Computed values

crystal  space group  method  result
WNiPt₆  #139  r2SCAN  states at Fermi level with spin-orbit coupling 0.66 per eV per atom; cohesive energy with spin-orbit coupling 5.55 eV/atom
CrGeWO₆  #102  r2SCAN+U  shear modulus 133 GPa; Young's modulus 340 GPa; Poisson ratio 0.28; density 7.33 g/cm³; hydrostatic bulk modulus 253 GPa; universal anisotropy index 1.0
SrEuCl₂F₂  #99  HSE06  calculated band gap 3.36 eV
NbV₃C₂P₂  #156  r2SCAN  formation energy -0.78 eV per atom
Pd₈Al₂S  #12  r2SCAN  resistivity times mean free path along worst axis 27.5 ×10⁻¹⁶ Ω m²
ScGeSbO₆  #102  r2SCAN  electrons per atom (filled shells, Sc 3d) 1.1; band centre from the valence band top (filled shells, Sc 3d) -3.18 eV; electrons per atom (filled shells, Ge 4s) 0.6; band centre from the valence band top (filled shells, Ge 4s) -8.09 eV; electrons per atom (filled shells, Ge 4p) 0.9; band centre from the valence band top (filled shells, Ge 4p) -4.96 eV
ScAl(BO₃)₂  #148  r2SCAN  bulk modulus 200 GPa
HfTi₂ZnN  #123  r2SCAN  mean Bader charge (Hf) 1.30 e; mean Bader charge (Ti) 1.15 e; mean Bader charge (Zn) -1.48 e; mean Bader charge (N) -2.12 e